{"compound": "Sc4PTe2S", "space_group": "P2/m", "method": "DFT (r2SCAN)", "second-order elastic constant C11 [GPa]": 152, "second-order elastic constant C12 [GPa]": 40.1, "second-order elastic constant C13 [GPa]": 52.8, "second-order elastic constant C22 [GPa]": 154, "second-order elastic constant C23 [GPa]": 53.6, "second-order elastic constant C33 [GPa]": 149}
{"compound": "Ca3AuGa3Sn2", "space_group": "P-62m", "method": "DFT (r2SCAN)", "L* (CIELAB colour)": 84, "a* value": -2, "b*": 5, "CIELAB chroma": 5}
{"compound": "ThAs₂", "space_group": "P4/nmm", "method": "DFT (r2SCAN)", "reflection dip wavelength λ_dip [nm]": 530, "reflectivity at the dip [%]": 32}
{"compound": "SnAuNb₄C₂", "space_group": "P6̄m2", "method": "DFT (r2SCAN)", "NN Nb–C separation [angstrom]": 2.18, "NN Nb–Au separation [angstrom]": 2.90, "NN Nb–Sn separation [angstrom]": 2.99}
{"compound": "AuPt₄Pd", "space_group": "P4/mmm", "method": "DFT (r2SCAN)", "second-order elastic constant C11 [GPa]": 331, "second-order elastic constant C12 [GPa]": 172, "second-order elastic constant C13 [GPa]": 201, "second-order elastic constant C33 [GPa]": 265, "second-order elastic constant C44 [GPa]": 55.3, "second-order elastic constant C66 [GPa]": 32.1}
{"compound": "C₁₄H₁₃N₃", "space_group": "P1̄", "method": "hybrid DFT (HSE06)", "theoretical energy band gap [eV]": 3.3}
{"compound": "CoMnP", "space_group": "Pnma", "method": "DFT (r2SCAN)", "unscreened intraband plasma energy [eV]": 2.14, "minimum Drude plasma frequency over polarization directions [eV]": 2.06, "lowest volume plasmon energy Ep [eV]": 22.67, "solar absorptance αs (opaque) [%]": 46, "fraction of daylight transmitted by a 10-nm-thick film [%]": 21, "hyperbolic bandwidth [eV]": 0.00}
{"compound": "RhBiTeO₆", "space_group": "P3̄1c", "method": "r2SCAN with spin–orbit coupling", "valence-band spin splitting Δv [meV]": 0.00, "valence-band spin-splitting coefficient α [eV Å]": 0.00, "energy separation of the spin-split conduction bands [meV]": 0.00, "k-linear conduction-band spin-splitting coefficient [eV Å]": 0.00}
{"compound": "PuRhPbO₆", "space_group": "P3̄1c", "method": "DFT (r2SCAN)", "average volume per atom [A^3/atom]": 15}
{"compound": "Ba₂SiO₂S₂", "space_group": "P2₁/m", "method": "DFT (r2SCAN)", "electron m* at 9° relative to the a–b plane normal [m₀]": 0.42, "electron mass 9° off the a-axis [m₀]": 0.91, "effective mass of electrons along the crystallographic b axis [m₀]": 1.4}
{"compound": "CoAlW2O8", "space_group": "P-1", "method": "r2SCAN+U", "second-order elastic constant C24 [GPa]": 5.8, "second-order elastic constant C25 [GPa]": -16.4, "second-order elastic constant C26 [GPa]": -10.7, "second-order elastic constant C34 [GPa]": -4.0, "second-order elastic constant C35 [GPa]": -16.7, "second-order elastic constant C36 [GPa]": -1.9}
{"compound": "PuCuKTe₃", "space_group": "Cmcm", "method": "r2SCAN+rVV10", "Vzz at the K nucleus [×10²¹ V/m²]": 0.29, "potassium electric field gradient (EFG) asymmetry parameter": 0.26, "magnitude of the K quadrupole coupling constant [MHz]": 0.429, "maximum potassium nuclear quadrupole resonance (NQR) frequency [MHz]": 0.217, "Vzz at the Cu nucleus [×10²¹ V/m²]": -0.11, "copper electric field gradient (EFG) asymmetry parameter": 0.06}
{"compound": "LaK₂SbTe₄", "space_group": "P2/m", "method": "r2SCAN+rVV10", "ΔE(VB1–VB2) [eV]": 0.35}
{"compound": "AuCa₆N₃", "space_group": "P2₁/m", "method": "DFT (r2SCAN)", "average Bader volume of Ca [Å^3]": 15.6, "average Bader volume of Au [Å^3]": 47.2, "average Bader volume of N [Å^3]": 22.0}
{"compound": "Y₈SiP₃Te₄", "space_group": "R3̄m", "method": "r2SCAN+rVV10", "resistivity–mean free path product along the worst axis [×10⁻¹⁶ Ω m²]": 46.5}
{"compound": "SrMg4Sn2", "space_group": "P42/mnm", "method": "DFT (r2SCAN)", "average partial charge on strontium by Bader partitioning [e]": 1.38, "average partial charge on magnesium by Bader partitioning [e]": 1.13, "average partial charge on tin by Bader partitioning [e]": -2.94}